Crystal & Symmetry & System & Functional & Remark & Result \\
\hline
orthorhombic germanium selenide & - & Zn$_{\mathrm{i}}$ defect & G0W0 from r²SCAN + r²SCAN+rVV10 relaxation energies & a lower state may be missing; not converged with the cell's size; not checked against measurements & E(0/2+) - E$_{VBM}$ 0.76 eV \\
cubic aluminum & Fm$\bar{3}$m, No. 225 & O interstitial at the (111) ISF & PBEsol on rescaled r²SCAN geometries (VASP) & not checked against measurements & segregation energy at the lowest-energy site in the fault (negative = bound) 0.008 eV \\
ZrS$_{2}$ (top)/H-MoTe$_{2}$ (bottom) bilayer with antiparallel alignment and AbA BaC stacking & - & site order bottom to top, uppercase = anion, coherently strained layers & rev-vdW-DF2 & not checked against measurements; rough, as the gap is nearly or fully closed & electrostatic potential difference (vacuum above minus vacuum below) -430.4 mV; interlayer shear mode frequency in the rigid-layer approximation 14.0 cm⁻¹; interlayer breathing mode frequency in the rigid-layer approximation 33.6 cm⁻¹ \\
(111) slab in vacuum with 2 cation layers cleaved from bulk cubic HfO$_{2}$ (space group P$\bar{4}$3m) & - & zero adsorbate coverage & LDA on r²SCAN+rVV10 geometries & not checked against measurements; the film left that phase as it relaxed, and what it became depends on the search & slab energy in excess of the bulk crystal divided by the total area of both surfaces 1.361 J m⁻²; relative energy ΔE referenced to monoclinic P21/c bulk 1070.5 meV per cation; abs(E$_{vac}$(top face) − E$_{vac}$(bottom face)) 0.00 eV \\
hexagonal BaPt$_{5}$ & P6/mmm, No. 191 & r2SCAN lattice parameters and atomic positions & HSE06 + Boltzmann transport with a constant relaxation time & the same calculation in r2SCAN missed its lab check on Hall coefficients for a constant mean free path; the mean Hall coefficient's sign depends on the scattering that is assumed; may not be converged & ordinary low-field Hall coefficient R$_{H}$ for B ∥ a at 295 K (negative for electrons) 1.12 ×10⁻¹⁰ m³/C; ordinary Hall resistivity per unit field ρ$_{H}$/B at 295 K for weak B along c (negative for electron-like conduction) 3.21 ×10⁻¹⁰ m³/C; ordinary ⟨R$_{H}$⟩ (295 K, B → 0, orientation average) 1.82 ×10⁻¹⁰ m³/C \\
amorphous Si$_{36}$O$_{75}$H$_{6}$ cell representing SiO$_{2}$ with one OH per six silicon atoms & - & one He atom & transition-state theory on rev-vdW-DF2 on r²SCAN+rVV10 geometries & not checked against measurements; the glass is a bond-switching model; uncertain by an order of magnitude or more; a real film may be far more permeable & base-10 logarithm of the dilute-gas permeability P in mol/(m s Pa) at 25 °C, median across 5 cells -18.1; base-10 logarithm of the dilute-gas permeability P in mol/(m s Pa) at 200 °C, median across 5 cells -16.3; base-10 logarithm of the dilute-gas permeability P in mol/(m s Pa) at 400 °C, median across 5 cells -15.3 \\
N DB (backed by 2 Si) near the Si(110)/nitrided SiO$_{2}$ interface & - & 0.3 Å into the amorphous SiO2 from interface 2, total charge +1, reaction: among the atoms of N-H + H on an anion, a step that breaks Si-Si, Si-H, Si-H and N-H and forms Si-N, Si-Si and H-H & HISS + transition-state theory with a kT/h prefactor & one path at one site in one model; a more direct path may be much lower; a lower spin state wasn't relaxed; not checked against measurements & log₁₀ of the forward reaction rate (s⁻¹) including zero-point energy at 125 °C -15.2; log₁₀ of the forward reaction rate (s⁻¹) including zero-point energy at 400 °C -3.5; log10 k$_{r}$ (s⁻¹, ZPE-corrected, T = 125 °C) -11.0; log10 k$_{r}$ (s⁻¹, ZPE-corrected, T = 400 °C) -1.0 \\
amorphous In-Ga oxide (In:Ga = 1:2) & - & Ga atom (bonded to 6 O; 3.82 Å from the defect) at an O vacancy holding one H (charge +1; as H on metal; the missing O was bonded to 2 In and 1 Ga; nearest metals Ga at 1.9 Å, In at 2.2 Å, In at 2.4 Å, Ga at 3.0 Å and Ga at 3.4 Å) & HSE06 on r²SCAN geometries & such values missed their lab check; a learned potential made the glass & ⁷¹Ga C_Q -22.3 MHz \\